## ZnO, Na-Na pair (Na_Zn–Na_Zn), charge -1, spin 1/2, about Cs symmetry, nucleus: Na with 4 O at 2.15 to 2.25 Å, part of the defect, 2.25 Å from the atom with the most spin
DFT-HSE06 results
remark: the isotropic part lacks core polarization
²³Na A-tensor eigenvalue with the smallest absolute value: 3.63 MHz
²³Na HFC principal value A_i (middle in magnitude): -7.72 MHz
A(²³Na) principal component of largest magnitude: -7.86 MHz